Computed values

According to rev-vdW-DF2, C₂H₄* on C-precovered Ir(111), 3.9 C nm⁻² (lateral cell area: 1.03 nm²) (remark: the search may have missed a lower arrangement of the layer) has a shortest bond from adsorbate C to surface Ir of 2.15 Å, a C-H bond length within the adsorbate of 1.10 Å and a C-C bond length within the adsorbate of 1.49 Å.